| compound | system | method | remark | initial-state Zn 1s core-level shift (CLS) from the mean Zn binding energy in the defect-free film [eV] | Zn 1s BE shift (initial state only, same atom, defective minus pristine) [eV] |
|---|---|---|---|---|---|
| low-density a-InGaZnO$_4$ (ρ = 5.53 g/cm³) | Zn atom (bonded to 4 O; 3.25 Å from the defect) at interstitial H (charge -1; as H on metal; nearest metals Zn at 1.6 Å, In at 2.0 Å, Zn at 3.2 Å, Zn at 3.3 Å and In at 3.7 Å) | DFT (r2SCAN) | not checked against measurements; a learned potential made the glass; usually not the lowest form at this charge; without the cell's charged background, about 0.2 eV higher per unit of positive charge; with the core hole its sign may differ | 0.01 | 0.01 |